Crystal & Space group & System & Theory & Remark & Result \\
\hline
α-cristobalite SiO2(101) with a single-silanol density of 4.9 nm⁻² & - & band of the antisymmetric Si-O stretch of OH bonded to Si (one mode per cell) at the reacting site before the step Si-O-H* + HfCl4 → Si-O-HfCl3* + HCl (earlier: SiCl4 binds at O-H and loses Cl as HCl, then H2O replaces the grafted group's Cl with OH, releasing HCl (three times)), supercell cross-section 1.6 nm² & r2SCAN+rVV10 & not checked against measurements & infrared intensity (per cell, field normal to the surface) 32 km/mol \\
AlCTa2 & P6_3/mmc & Nb on the Ta site & optB86b-vdW on r2SCAN geometries & not checked against measurements & solution energy (against bulk Nb and bulk Ta) -0.04 eV \\
a-HfO2 on monolayer WS2 & - & Hf atom (bonded to 6 O at 2.00 to 2.43 Å and 1 Cl at 2.44 Å; bonded to the added Cl; 2.6 Å into the amorphous HfO2 from the interface) at an O dangling bond (backed by two Hf) with Cl in place of the O (charge 0; 1.0 Å into the amorphous HfO2 from the interface) in a stack & r2SCAN ΔSCF on HSE06+D3(BJ) geometries & atoms' shifts narrowly missed their lab check; one small model of the interface; the frozen core made Hf's shifts 21% too large in test molecules & core-level Hf 4f binding-energy shift (relative to the mean line inside the amorphous HfO2 without the defect) -0.29 eV \\
amorphous In-Zn oxide (In:Zn = 1:5) & - & O atom (neighbours Zn at 1.97 Å (which has 4 O), In at 2.06 Å (4 O), In at 2.10 Å (5 O); 2.43 Å from the defect) at an O vacancy holding one H (charge +1; as H on metal; the missing O was bonded to 2 In and 2 Zn; nearest metals Zn at 1.9 Å, In at 2.2 Å, In at 2.4 Å, Zn at 2.7 Å and Zn at 3.6 Å) & HSE06 ΔSCF on r2SCAN geometries & not checked against measurements; a learned potential made the glass; without the cell's charged background, about 0.2 eV higher per unit of positive charge & core-level O 1s binding-energy shift (relative to its element's mean in the defect-free film) 0.28 eV \\
a-Ga2O3 & - & O atom (bonded to 3 Ga; 3.44 Å from the defect) at an O vacancy (charge 0; the missing O was bonded to 3 Ga; nearest metals Ga at 1.6 Å, Ga at 1.7 Å, Ga at 1.8 Å, Ga at 3.2 Å and Ga at 3.4 Å) & r2SCAN & such values missed their lab check; a learned potential made the glass & quadrupole coupling C_Q of ¹⁷O 4.74 MHz; field-gradient asymmetry η 0.19 \\
t-Hf0.5Zr0.5O2:Ba (P42/nmc) with 3.12% Ba on the cation sublattice and 1.56% charge-compensating V_O on the O sublattice & - & +3% biaxial strain relative to the polar phase's (001) plane, lowest-energy orientation for this phase, one Zr16Hf15BaO63 SQS cell & r2SCAN+rVV10 & this method missed its lab check; the tetragonal cell is distorted, and is tetragonal only on average & energy relative to the polar Pca21 film 50.5 meV per formula unit \\
gas-phase dissociative electron attachment e⁻ + Te(NHMe)(NEtMe) → Te(NEtMe) + NHMe⁻ & - & - & CCSD(T)//ωB97X-D3(BJ) & not checked against measurements & thermochemical threshold energy at 0 K 1.61 eV \\
α-alumina & - & Pt on the Al site, net spin moment: 1 μB for charge -4, 0 μB for charge -5 & r2SCAN & it has rearranged away from the named sites; one charge is never the lowest (negative U); the same atoms are lower as another defect; an unsure charge correction; one vibration describes it poorly; such values missed their lab check & Huang Rhys factor (charge -4, from the geometry of charge -5) 39; effective phonon energy (charge -4, along the -4/-5 configuration coordinate) 42 meV; Huang Rhys factor (charge -5, from the geometry of charge -4) 41; effective phonon energy (charge -5, along the -4/-5 configuration coordinate) 48 meV; emission width at 0 K (hole capture at charge -5) 0.50 eV \\
ZrO2 on Al2O3 (both amorphous) & - & Al atom (bonded to 5 O at 1.83 to 2.03 Å; 1.8 Å from the defect's centre; 1.7 Å into the amorphous Al2O3 from the interface) at an O vacancy (charge +2; 0.1 Å into the amorphous Al2O3 from the interface) in a stack & r2SCAN ΔSCF on HSE06 geometries & atoms' shifts narrowly missed their lab check; one small model of the interface; includes a wider rearrangement of the stack; atoms move off their sites; the defect has rebonded away from its first site; the frozen core made Al's shifts 12% off in test molecules & core-level Al 2p binding-energy shift (relative to the mean line inside the amorphous Al2O3 without the defect) 0.74 eV \\
orthorhombic perovskite lead zirconate & Pbam & interstitial Co atom & r2SCAN with HSE06 band edges & a lower state may be missing; less sure for a partly filled d or f shell; the host's gap is unsure & transition level above valence band (+3/+2) 1.37 eV; transition level below conduction band (+3/+2) 2.48 eV; transition level above valence band (+2/+1) 2.21 eV; transition level below conduction band (+2/+1) 1.64 eV \\
silicon & - & interstitial N atom complexed with a substitutional Bi atom, charge +1, spin 1/2, about Cs symmetry, nucleus: N with 3 Si at 1.73 to 1.76 Å, part of the defect, 1.73 Å from the atom with the most spin & HSE06 & sensitive to the k-mesh; rough, as it's sensitive to the k-mesh & isotropic ¹⁴N hyperfine coupling a 9.54 MHz; axial ¹⁴N hyperfine coupling b (A∥ = a + 2b) 1.46 MHz \\
TiSi2(001) (Strukturbericht C54, clean surface) & - & Cl atom (bonded to Ti of the surface) of reacted WCl5 (split into Cl4W (on Si and Ti) and Cl (on Ti)), surface concentration Γ = 0.64 nm⁻² & r2SCAN ΔSCF on r2SCAN+rVV10 geometries & not checked against measurements; the thin slab distorts; the surface is metastable, as it has a lower form; other products may be lower & core-level Cl 2p3/2 binding-energy shift (relative to Cl bonded to H in gaseous HCl, after adding the adsorbate-free surface's work function) -5.57 eV; initial-state part of the Cl 2p3/2 shift (relative to Cl bonded to H in gaseous HCl, after adding the adsorbate-free surface's work function) -1.61 eV; final-state (screening) part of the Cl 2p3/2 shift (relative to Cl bonded to H in gaseous HCl, after adding the adsorbate-free surface's work function) -3.96 eV \\